{"compound": "Sn2InBa6", "space_group": "Immm, no. 71", "method": "r²SCAN", "enthalpy of formation [eV atom⁻¹]": -0.56}